Formula; Case; Method; Remark; ⁶⁷Zn quadrupole coupling C_Q (eQV_zz/h) [MHz]
a-InGaZnO₄; "Zn atom (bonded to 4 O; 3.24 Å from the defect) at an O vacancy holding one H (charge -1; as H on metal; the missing O was bonded to 3 In and 1 Ga; nearest metals Ga at 1.5 Å, Zn at 1.9 Å, Ga at 2.2 Å, Zn at 3.2 Å and Ga at 3.3 Å)"; LAK on r2SCAN geometries; "such values missed their lab check; a learned potential made the glass; metals trap two of the electrons, and in HSE06 such forms are almost never as stable as charge +1"; 31.2